DFT results

gas-phase dissociative electron attachment e⁻ + InH3(NCMe) → InH3⁻ + MeCN, NCMe: acetonitrile by B2GP-PLYP-D3(BJ)//ωB97X-D3(BJ) (remark: not checked against measurements) => thermodynamic threshold energy at 0 K 0.09 eV
gas-phase dissociative ionization e⁻ + EtSH → CH3CHSH + H⁺ + 2 e⁻, parent molecule: ethanethiol by PBE0-D3(BJ)//ωB97X-D3(BJ) (remark: not checked against measurements) => thermodynamic threshold energy at 0 K 17.42 eV